Simulation summary

InGaAs₂(001) [zincblende (100)] deposited on CdSnP₂(100), coincidence cell 3 was studied in r2SCAN+rVV10 (remark: not checked against measurements), where its valence offset (film less substrate) equals 0.33 eV and its conduction offset (film less substrate) equals -0.27 eV.